Simulation summary

orthorhombic Ca6Ag5Al [Immm, No. 71] | r²SCAN | intraband plasma frequency 4.79 eV | RMS Fermi velocity 6.11 ×10⁵ m/s | ρλ 14.2 ×10⁻¹⁶ Ω m² | minimum plasma frequency 4.11 eV | largest principal value of ω_p 5.56 eV | product of bulk resistivity and mean free path (ρ_0λ) along the optimal axis 11.0 ×10⁻¹⁶ Ω m²
tetragonal BaScMgPt2 [I-4m2, No. 119] | r²SCAN | intraband plasma frequency 3.28 eV | RMS Fermi velocity 4.66 ×10⁵ m/s | ρλ 23.2 ×10⁻¹⁶ Ω m² | minimum plasma frequency 2.93 eV | largest principal value of ω_p 3.89 eV | product of bulk resistivity and mean free path (ρ_0λ) along the optimal axis 17.9 ×10⁻¹⁶ Ω m²
tetragonal Y2PdPt2 [P4/mbm, No. 127] | r²SCAN | intraband plasma frequency 4.07 eV | RMS Fermi velocity 5.63 ×10⁵ m/s | ρλ 18.3 ×10⁻¹⁶ Ω m² | minimum plasma frequency 4.05 eV | largest principal value of ω_p 4.12 eV | product of bulk resistivity and mean free path (ρ_0λ) along the optimal axis 17.1 ×10⁻¹⁶ Ω m²
monoclinic Sr8IrPd2 [C2/m, No. 12] | r2SCAN+rVV10 | intraband plasma frequency 2.22 eV | RMS Fermi velocity 3.83 ×10⁵ m/s | ρλ 41.7 ×10⁻¹⁶ Ω m² | minimum plasma frequency 1.60 eV | largest principal value of ω_p 2.68 eV | product of bulk resistivity and mean free path (ρ_0λ) along the optimal axis 32.0 ×10⁻¹⁶ Ω m²
TiCrAs [Pnma] | r²SCAN | intraband plasma frequency 1.35 eV | RMS Fermi velocity 2.11 ×10⁵ m/s | ρλ 59.9 ×10⁻¹⁶ Ω m² | minimum plasma frequency 1.21 eV | largest principal value of ω_p 1.45 eV | product of bulk resistivity and mean free path (ρ_0λ) along the optimal axis 54.8 ×10⁻¹⁶ Ω m²
tetragonal MgPd5As [P4/mmm, No. 123] | r²SCAN | intraband plasma frequency 4.52 eV | RMS Fermi velocity 6.84 ×10⁵ m/s | ρλ 17.0 ×10⁻¹⁶ Ω m² | minimum plasma frequency 4.25 eV | largest principal value of ω_p 5.01 eV | product of bulk resistivity and mean free path (ρ_0λ) along the optimal axis 13.4 ×10⁻¹⁶ Ω m²
tetragonal FePd5P [P4/mmm, No. 123] | r²SCAN | intraband plasma frequency 2.89 eV | RMS Fermi velocity 4.32 ×10⁵ m/s | ρλ 27.7 ×10⁻¹⁶ Ω m² | minimum plasma frequency 2.43 eV | largest principal value of ω_p 3.09 eV | product of bulk resistivity and mean free path (ρ_0λ) along the optimal axis 22.8 ×10⁻¹⁶ Ω m²
rhombohedral Sr2Pd6GaAs [R-3m, No. 166] | r²SCAN | intraband plasma frequency 0.76 eV | RMS Fermi velocity 2.35 ×10⁵ m/s | ρλ 254 ×10⁻¹⁶ Ω m² | minimum plasma frequency 0.58 eV | largest principal value of ω_p 0.84 eV | product of bulk resistivity and mean free path (ρ_0λ) along the optimal axis 221 ×10⁻¹⁶ Ω m²